DFT results

Calculations on Ag2Ge2O3 [R-3m] (at p = 3 GPa) with PBEsol yield a mean atomic volume of 13.8 Å³/atom.